First-principles data

orthorhombic NbTa3 in #63 by r²SCAN → electron-phonon coupling constant λ 1.117, 300 K electron mean free path 2.683 nm
hexagonal CuLa2Si3 in #187, cell parameters taken from La2AgSi3 by r²SCAN (remark: doubtful) → electron-phonon coupling constant λ 0.515
trigonal barium disilicide in #164, -1.5% (11-20) biaxial strain by r²SCAN → electron-phonon coupling constant λ 0.368, 300 K electron mean free path 8.941 nm
monoclinic PtBaAs2 in #10 by r²SCAN (remark: doubtful) → electron-phonon coupling constant λ 0.164, 300 K electron mean free path 18.50 nm
monoclinic Pd3Si in #12 by GGA-PBEsol → electron-phonon coupling constant λ 0.121, 300 K electron mean free path 19.07 nm
Be5Co in F-43m by GGA-PBEsol → electron-phonon coupling constant λ 0.405, 300 K electron mean free path 6.031 nm
cubic Ag3Ge in #221 by r²SCAN → electron-phonon coupling constant λ 0.645, 300 K electron mean free path 7.334 nm
TaNb2WP4 in Pmm2 by r²SCAN → electron-phonon coupling constant λ 0.326, 300 K electron mean free path 5.604 nm
cubic Co4TiSc in #216 by r²SCAN → electron-phonon coupling constant λ 0.368, 300 K electron mean free path 2.764 nm
MnP-type NiSi in Pnma, -2% uniaxial strain along [001] by r²SCAN → electron-phonon coupling constant λ 0.211, 300 K electron mean free path 15.85 nm
orthorhombic NiPtW2 in #25 by r²SCAN → electron-phonon coupling constant λ 0.333, 300 K electron mean free path 6.047 nm
orthorhombic NiSbSe in #31, cell parameters taken from CuSbSe by GGA-PBEsol → electron-phonon coupling constant λ 0.366, 300 K electron mean free path 6.111 nm